Computed values

formula	space group	case	theory	remark	result
TaS2	-	sheet, +1.5% biaxial strain in its plane	PBEsol	-	⟨dNN⟩ 2.466 Å; z_max − z_min of the atomic positions 3.022 Å; shortest S–X distance (X in the first shell) 2.466 Å; longest S–neighbour distance in the first coordination sphere 2.466 Å
PdMoTe4	P-3m1	on the lattice of PtMoTe4	rev-vdW-DF2	-	⟨dNN⟩ 2.732 Å; Pd-site bond length averaged over the 6 nearest neighbours 2.679 Å
CoPS4	-	nanosheet	PBEsol	-	⟨dNN⟩ 2.087 Å; z_max − z_min of the atomic positions 3.267 Å; cell length a 6.871 Å; lattice parameter b 10.69 Å; Co-site bond length averaged over the 6 nearest neighbours 2.261 Å
GeS	-	nanosheet	PBEsol	-	⟨dNN⟩ 2.379 Å; z_max − z_min of the atomic positions 2.411 Å; cell length a 3.748 Å; lattice parameter b 3.991 Å; S-site bond length averaged over the 3 nearest neighbours 2.470 Å
Al2AsSb	R3m	+2% uniaxial strain along [11-20], other dimensions held	r²SCAN	-	⟨dNN⟩ 2.527 Å; shortest Al–X distance (X in the first shell) 2.473 Å; longest Al–neighbour distance in the first coordination sphere 2.677 Å
MoSe2Te2W	P-6m2	+1% biaxial strain in the (0001) plane, other dimensions held	rev-vdW-DF2	-	⟨dNN⟩ 2.647 Å; shortest Se–X distance (X in the first shell) 2.577 Å; longest Se–neighbour distance in the first coordination sphere 2.577 Å
VSiCSn	-	sheet	PBE	not the ground state	⟨dNN⟩ 2.107 Å; z_max − z_min of the atomic positions 4.645 Å; cell length a 2.986 Å; lattice parameter b 3.129 Å; V-site bond length averaged over the 6 nearest neighbours 2.889 Å
MnOsPtGa intermetallic	R3m	+4.5% uniaxial strain along [0001], other dimensions held	PBE	-	⟨dNN⟩ 2.656 Å; shortest Os–X distance (X in the first shell) 2.651 Å; longest Os–neighbour distance in the first coordination sphere 2.805 Å